First-principles data

| Crystal | Symmetry | experiment | Theory | Calculated bandgap energy [eV] |
|---|---|---|---|---|
| In2GaAlSe6 | C2/c | - | HSE06 | 1.41 |
| Np2 Rb3 Te6 Y1 | C2/m | - | HSE06 | 1.77 |
| Cm4Zr3TiO14 | R-3m | - | HSE06 | 4.08 |
| Ge1 Pt3 Sr2 | R-3m | - | HSE06 | 0.00 |
| TlIn2PuI6 | R3 | - | HSE06 | 1.99 |
| Co1 S4 Zr2 | Cm | - | HSE06 | 0.24 |
| Cu2MnCr3S8 | Pmna | - | r²SCAN | 0.00 |
| SiO2 | C2/c | SiO2 (amorphous): band gap 8.8 eV (photoconductivity threshold taken as the gap) | HSE06 | 7.48 |